Computed values

Task: estimate the SCAN result for Rh2O3(II)-type In2O3.
Answer: electron effective mass m* 0.17 m_e
Experimentally, In2O3 (Ia-3) has an electron mass of 0.3 m_e (crystalline).

Q: What does GFN1-xTB (tight binding) give for C6Si5Sn (P3m1, No. 156) (-3% biaxial strain parallel to (0001))?
A: The electron effective mass m* is 0.96 m_e.